DFT results

When C2/c Nb2O5(100) on Pca21 HfO2(210) is calculated with r2SCAN+rVV10 with HSE06 band edges, the valence-band edge of Nb$_{2}$O$_{5}$ above that of HfO$_{2}$ is -0.22 eV and the conduction-band edge of Nb$_{2}$O$_{5}$ above that of HfO$_{2}$ is -2.16 eV. When silver indium sulfide (110) deposited on dysprosium chloride (010) is calculated with r2SCAN+rVV10 with HSE06 band edges (remark: 4f levels left out), the valence-band edge of AgInS$_{2}$ above that of DyCl$_{3}$ is 2.24 eV and the conduction-band edge of AgInS$_{2}$ above that of DyCl$_{3}$ is -1.09 eV. When a-Y$_{0.9}$Ba$_{0.1}$O$_{0.88}$N$_{0.38}$ deposited on 4H-SiC is calculated with r2SCAN (remark: a learned potential made the glass), the mass density of the insulator is 4.927 g/cc and the insulator ε$_{∞}$ is 4.610. We ran r2SCAN+rVV10 on C2/m BaBiO3(111) on Fm-3m NiO(100) and found that its work of separation is 1.15 J/m2, its d$_{min}$ (film–substrate) is 1.92 Å and its interfacial dipole is -0.10 eV. When cubic hafnium oxide (110) deposited on gallium antimonide (110) is calculated with r2SCAN+rVV10 with HSE06 band edges, the valence-band edge of HfO$_{2}$ above that of GaSb is -3.57 eV and the conduction-band edge of HfO$_{2}$ above that of GaSb is 1.25 eV. We ran r2SCAN with HSE06 band edges on the aluminum nitride (10$\bar{1}$0)–YIn$_{3}$ interface (remark: this method failed its lab check) and found that its barrier height Φ$_{Bn}$ is 2.18 eV and its barrier height Φ$_{Bp}$ is 3.43 eV. When a film of manganese telluride (10$\bar{1}$2) on cesium peroxide (011) is calculated with r2SCAN+rVV10, the work of separation is 0.31 J/m2, the d$_{min}$ (film–substrate) is 3.92 Å and the interfacial dipole is 2.11 eV. We ran r2SCAN+rVV10 on a film of hafnium oxide (010) (Pbca) on lutetium niobate (010) and found that its work of separation is 2.82 J/m2, its d$_{min}$ (film–substrate) is 2.12 Å and its interfacial dipole is 0.32 eV. When gadolinium niobate (110) deposited on boron arsenide (110) is calculated with r2SCAN+rVV10 with HSE06 band edges (remark: 4f levels left out), the valence-band edge of GdNbO$_{4}$ above that of BAs is -2.34 eV and the conduction-band edge of GdNbO$_{4}$ above that of BAs is 1.09 eV. When P4/mmm SrNb4O6(001) on I4/mmm Sr2ZnN2(001) is calculated with r2SCAN+rVV10 with HSE06 band edges (remark: this method failed a lab check: a barrier's change between two metals on one substrate), the barrier height Φ$_{Bn}$ is 0.18 eV and the barrier height Φ$_{Bp}$ is 1.44 eV. When a film of holmium monotelluride (100) on AuSn$_{4}$(010) is calculated with r2SCAN+rVV10, the work of separation is 1.16 J/m2, the d$_{min}$ (film–substrate) is 2.99 Å and the contact potential across the interface is -0.81 eV. When the strontium stannate/calcium zirconate interface (substrate: CaZrO$_{3}$(001)) is calculated with a dielectric-dependent hybrid + SOC, the valence-band edge of SrSnO$_{3}$ above that of CaZrO$_{3}$ is -0.231 eV, the calculated bandgap of SrSnO$_{3}$ is 4.443 eV and the calculated bandgap of CaZrO$_{3}$ is 6.155 eV. When the CuZn(110)/wolframite-type magnesium tungstate (010) interface is calculated with r2SCAN+rVV10 with HSE06 band edges, the barrier height Φ$_{Bn}$ is 0.96 eV. We ran r2SCAN+rVV10 on a film of platinum ditelluride (0001) on monoclinic hafnium oxide (10$\bar{1}$) (remark: this method failed a lab check: work of separation) and found that its work of separation is 0.49 J/m2. We ran r2SCAN+rVV10 on a film of vanadium nitride (100) on LaCuO$_{2}$(01$\bar{1}$2) (remark: this method failed a lab check: work of separation) and found that its work of separation is 1.16 J/m2. When the interface between crystalline Zr$_{3}$Hf and a-HfO$_{2}$ is calculated with r2SCAN with HSE06 band edges (remark: a learned potential made the glass; doubtful), the barrier height Φ$_{Bp}$ is 4.296 eV.